First-principles data

Crystal  Space group  Functional  Largest atomic magnetic moment [μB]  Magnetic polarization J [T]  Ferromagnetic stabilization energy relative to the lowest competing magnetic order [meV per magnetic atom]
Ru2TiO6  P42/mnm  r2SCAN meta-GGA  0.97  0.00  -161